We ran SG4 on substitutional Pb on the Ge site (Pb_Ge) in A15 Cr3Ge (substituted fraction x = 1/8) and found that its density of states within about 0.4 eV of the Fermi level is 0.804 states/eV per atom.
When Ta substituting for Ti in TiV5W2 in I4/mmm (1 in 4) is calculated with rev-vdW-DF2, the density of states within about 0.4 eV of the Fermi level is 1.384 states/eV per atom.
When Sc5Te8 in C2/m, #12 is calculated with r2SCAN, the density of states within about 0.4 eV of the Fermi level is 0.285 states/eV per atom.
When substitutional Zn on the Ge site (Zn_Ge) in A15 Mo3Ge in Pm-3n, #223 (substituted fraction x = 1/8) is calculated with r2SCAN-L, the density of states within about 0.4 eV of the Fermi level is 0.503 states/eV per atom.
We ran LDA on a neutral Sr-site vacancy (V_Sr) in Sr2Rh4BiSb3 in C222, #21 (30-atom host supercell) and found that its density of states within about 0.4 eV of the Fermi level is 0.716 states/eV per atom.
When a neutral Al-on-Ti antisite in Ti2MoAl in P4/mmm (32-atom cell) is calculated with PBEsol, the density of states within about 0.4 eV of the Fermi level is 0.723 states/eV per atom.
We ran PBEsol on substitutional Sn on the Au site (Sn_Au) in purple plague (AuAl2) in Fm-3m, #225 (substituted fraction x = 1/16) (remark: doubtful) and found that its density of states within about 0.4 eV of the Fermi level is 0.289 states/eV per atom.
When InCoTiSe3 in P21/m, #11 is calculated with HSE06, the density of states within about 0.4 eV of the Fermi level is 0.124 states/eV per atom, the spin polarisation near the Fermi level is -49.64 % and the largest spin moment on one atom is 1.947 μB.
We ran MGGAC on a neutral Ti-site vacancy (v_Ti) in TiV3 in Fm-3m, #225 (32-atom host supercell) and found that its density of states within about 0.4 eV of the Fermi level is 1.563 states/eV per atom.
We ran r2SCAN on Ta2NbV2N5 in P3m1 and found that its density of states within about 0.4 eV of the Fermi level is 0.116 states/eV per atom.
We ran PBEsol on Sr4Pd6Cu2SnSb7 in Cm, #8 (middle pair) and found that its density of states within about 0.4 eV of the Fermi level is 0.408 states/eV per atom.
When a substitutional W atom (W_Zr) in face-centered cubic Zr (substituted fraction x = 1/27) is calculated with rMS-RPBEl, the density of states within about 0.4 eV of the Fermi level is 1.470 states/eV per atom.
When a neutral Sb vacancy (next to 10 Ti) in Ti10VSb5 in C2 (32-atom cell) is calculated with PBEsol, the density of states within about 0.4 eV of the Fermi level is 1.067 states/eV per atom.
We ran GAM on Ta2Sn3Se10 in P-1 and found that its density of states within about 0.4 eV of the Fermi level is 0.264 states/eV per atom.
When NbPd9Al2 in P4/mmm, #123 is calculated with WC, the density of states within about 0.4 eV of the Fermi level is 0.482 states/eV per atom.
We ran PBEsol on a neutral Ni-site vacancy (V_Ni) (next to 4 Fe and 8 Ni) in FePd2Ni5 in I4/mmm, #139 (32-atom host supercell) and found that its density of states within about 0.4 eV of the Fermi level is 1.150 states/eV per atom, its spin polarisation near the Fermi level is -43.32 %, its net spin moment of the cell is 24.99 μB and its largest spin moment on one atom is 2.878 μB.